First-principles data

| formula | symmetry | theory | result |
|---|---|---|---|
| Mg$_{2}$Pd$_{6}$Cu | P4$_{2}$/mnm, no. 136 | r²SCAN | magnitude of e²qQ/h at the Cu site 7.95 MHz; highest-frequency Cu NQR line 4.35 MHz |
| Cs3KCr2Br9 | P-3m1 | r²SCAN+U+rVV10 | magnitude of e²qQ/h at the Cr site 20.1 MHz; highest-frequency Cr NQR line 10.1 MHz |
| Sr2NdSbO6 | P21/c | r²SCAN | magnitude of e²qQ/h at the Sb site 15.6 MHz; highest-frequency Sb NQR line 4.13 MHz |
| BaV$_{2}$TeO$_{8}$ | C2/m, no. 12 | r²SCAN | magnitude of e²qQ/h at the V site 2.30 MHz; highest-frequency V NQR line 0.460 MHz; EFG V$_{zz}$ (Te) 3.16 ×10²¹ V/m²; η of the EFG at Te 0.21 |
| Sc$_{2}$HfNi | Cmcm, no. 63 | r²SCAN | magnitude of e²qQ/h at the Hf site 1198 MHz; highest-frequency Hf NQR line 235 MHz; EFG V$_{zz}$ (Ni) 6.45 ×10²¹ V/m²; η of the EFG at Ni 0.35; magnitude of e²qQ/h at the Ni site 25.3 MHz; highest-frequency Ni NQR line 12.9 MHz |
| Sc$_{2}$MgTiN | P4/mmm, no. 123 | r²SCAN | magnitude of e²qQ/h at the Mg site 0.729 MHz; highest-frequency Mg NQR line 0.219 MHz; EFG V$_{zz}$ (Ti) -9.52 ×10²¹ V/m²; η of the EFG at Ti 0.00; magnitude of e²qQ/h at the Ti site 56.9 MHz; highest-frequency Ti NQR line 12.2 MHz |
| Hf$_{2}$MnFe$_{5}$B$_{2}$ | P4/mbm, no. 127 | r²SCAN | magnitude of e²qQ/h at the Mn site 14.2 MHz; highest-frequency Mn NQR line 4.25 MHz; EFG V$_{zz}$ (B) -0.35 ×10²¹ V/m²; η of the EFG at B 0.65; magnitude of e²qQ/h at the B site 0.344 MHz; highest-frequency B NQR line 0.184 MHz |
| CaPd3Zn2 | P6/mmm | r²SCAN | magnitude of e²qQ/h at the Pd site 179 MHz; highest-frequency Pd NQR line 52.3 MHz; EFG V$_{zz}$ (Zn) -7.18 ×10²¹ V/m²; η of the EFG at Zn 0.00; magnitude of e²qQ/h at the Zn site 21.2 MHz; highest-frequency Zn NQR line 6.35 MHz |
| K$_{2}$SrBe$_{2}$Cl$_{8}$ | R$\bar{3}$m, no. 166 | r²SCAN | magnitude of e²qQ/h at the Sr site 46.9 MHz; highest-frequency Sr NQR line 7.81 MHz; EFG V$_{zz}$ (Be) -0.074 ×10²¹ V/m²; η of the EFG at Be 0.00; magnitude of e²qQ/h at the Be site 0.095 MHz; highest-frequency Be NQR line 0.048 MHz |
| BaLaO$_{2}$Cl | P4mm, no. 99 | r²SCAN+rVV10 | magnitude of e²qQ/h at the La site 95.7 MHz; highest-frequency La NQR line 20.5 MHz; EFG V$_{zz}$ (O) 1.06 ×10²¹ V/m²; η of the EFG at O 0.09; magnitude of e²qQ/h at the O site 0.653 MHz; highest-frequency O NQR line 0.196 MHz |
| zhangpeishanite (barium fluorochloride) | - | r²SCAN | magnitude of e²qQ/h at the Cl site 2.46 MHz; highest-frequency Cl NQR line 1.23 MHz; EFG V$_{zz}$ (F) 0.098 ×10²¹ V/m²; η of the EFG at F 0.00 |
| Ca$_{2}$MnPt$_{3}$ | R$\bar{3}$m, no. 166 | r²SCAN | magnitude of e²qQ/h at the Mn site 57.6 MHz; highest-frequency Mn NQR line 17.3 MHz |
| Cs2Sc2US6 | C2/m, #12 | r²SCAN+rVV10 | magnitude of e²qQ/h at the Sc site 3.10 MHz; highest-frequency Sc NQR line 0.664 MHz |
| La4GeAs2S | P2/m | r²SCAN+rVV10 | magnitude of e²qQ/h at the S site 1.57 MHz; highest-frequency S NQR line 0.831 MHz |
| Y$_{3}$Pt$_{2}$AgIn$_{3}$ | P$\bar{6}$2m, no. 189 | r²SCAN | magnitude of e²qQ/h at the In site 193 MHz; highest-frequency In NQR line 31.7 MHz |
| C$_{13}$H$_{11}$BrN$_{2}$O$_{3}$S | P2$_{1}$, no. 4 | r²SCAN+rVV10 | magnitude of e²qQ/h at the Br site 551 MHz; highest-frequency Br NQR line 276 MHz |